First-principles data

| formula | symmetry | theory | lowest optical phonon at the zone centre (negative if imaginary) [cm⁻¹] |
|---|---|---|---|
| RbKGaF5 | Pmmm | PET-MAD-S 1.6 (machine-learned potential) | 72.93 |